First-principles data

Crystal, Space group, Theory, Mixing enthalpy with respect to Pmmm Ti₂Pt₃Ni₃ and Pmmm Hf₂Pt₃Ni₃ [meV/atom]
Hf3TiPt6Ni6, Fmm2, PBEsol, 5.704